r²SCAN run on UFeGa intermetallic [P-62m, no. 189] finished: volume-normalized absorption cross section of a small nanosphere in water (400–700 nm) = 14 μm²/μm³, volume-normalized absorption cross section of a small nanosphere in water (700–1350 nm) = 4.1 μm²/μm³
r²SCAN run on Zr2Se (zirconium selenide) [C2/m, no. 12] finished: volume-normalized absorption cross section of a small nanosphere in water (400–700 nm) = 19 μm²/μm³, volume-normalized absorption cross section of a small nanosphere in water (700–1350 nm) = 6.3 μm²/μm³
r²SCAN run on ScZr2Sn intermetallic [P4/mmm, no. 123] finished: volume-normalized absorption cross section of a small nanosphere in water (400–700 nm) = 19 μm²/μm³, volume-normalized absorption cross section of a small nanosphere in water (700–1350 nm) = 5.1 μm²/μm³
r²SCAN run on CaYNi2In4 intermetallic [Amm2, no. 38] finished: volume-normalized absorption cross section of a small nanosphere in water (400–700 nm) = 16 μm²/μm³, volume-normalized absorption cross section of a small nanosphere in water (700–1350 nm) = 6.4 μm²/μm³
r²SCAN run on NpNiSi3 [I4mm] finished: volume-normalized absorption cross section of a small nanosphere in water (400–700 nm) = 11 μm²/μm³, volume-normalized absorption cross section of a small nanosphere in water (700–1350 nm) = 4.5 μm²/μm³
r²SCAN run on Sc3P (scandium phosphide) [Pnma, no. 62] finished: volume-normalized absorption cross section of a small nanosphere in water (400–700 nm) = 23 μm²/μm³, volume-normalized absorption cross section of a small nanosphere in water (700–1350 nm) = 6.4 μm²/μm³
r²SCAN run on BaW2P2 (barium tungsten phosphide) [I4/mmm, no. 139] finished: volume-normalized absorption cross section of a small nanosphere in water (400–700 nm) = 9.7 μm²/μm³, volume-normalized absorption cross section of a small nanosphere in water (700–1350 nm) = 4.3 μm²/μm³
r²SCAN run on YAuAl4Si2 (yttrium gold aluminum silicide) [R-3m, no. 166] finished: volume-normalized absorption cross section of a small nanosphere in water (400–700 nm) = 11 μm²/μm³, volume-normalized absorption cross section of a small nanosphere in water (700–1350 nm) = 6.4 μm²/μm³
r2SCAN+rVV10 run on CuNi2Te3 (copper nickel telluride) [P21/m, no. 11] finished: volume-normalized absorption cross section of a small nanosphere in water (400–700 nm) = 25 μm²/μm³, volume-normalized absorption cross section of a small nanosphere in water (700–1350 nm) = 6.3 μm²/μm³
r²SCAN run on ScRu3Al2 [Cmmm] finished: volume-normalized absorption cross section of a small nanosphere in water (400–700 nm) = 16 μm²/μm³, volume-normalized absorption cross section of a small nanosphere in water (700–1350 nm) = 8.1 μm²/μm³
r²SCAN run on La2TcPt3Si4 (lanthanum technetium platinum silicide) [P-4m2, no. 115] finished: volume-normalized absorption cross section of a small nanosphere in water (400–700 nm) = 16 μm²/μm³, volume-normalized absorption cross section of a small nanosphere in water (700–1350 nm) = 5.7 μm²/μm³
r²SCAN run on PdAu8Sn2 [Immm] finished: volume-normalized absorption cross section of a small nanosphere in water (400–700 nm) = 20 μm²/μm³, volume-normalized absorption cross section of a small nanosphere in water (700–1350 nm) = 3.1 μm²/μm³